| Crystal | Symmetry | Case | Method | Remark | Result |
|---|---|---|---|---|---|
| Au3CuNi2Sn2 | Amm2 | - | DFT (PBEsol) | - | longest distance from Sn to its first shell of neighbours 2.912 Å |
| GeSb2Se4 | - | two-dimensional structure | DFT (LDA) | doubtful | electron affinity 4.79 eV |
| ordered Si0.5Ge0.5 | Cm | sheared by +1.5% between the [010] and [001] axes | DFT (PBEsol) | - | mean electron effective mass 0.27 electron masses |
| Sb2S3 | - | sheet, +0.75% biaxial strain in its plane | PET-OMAD-S (machine-learned potential) | - | energy relative to the unstrained cell 0.499 meV/atom; mean in-plane stress, positive in tension 0.252 N/m |